* diamond cubic Si [Fd-3m], interstitial F next to interstitial H, in its lowest form at each charge: DD-r2SCAN relaxation volume (charge 0) 15.2 Å³, slope of the formation energy with tensile biaxial strain in the (001) plane (charge 0) -119 meV/%, slope of the formation energy with tensile strain under uniaxial stress along [110] (charge 0, minimum over orientations) -96 meV/%, slope of the formation energy with tensile strain under uniaxial stress along [110] (charge 0, maximum over orientations) -16 meV/%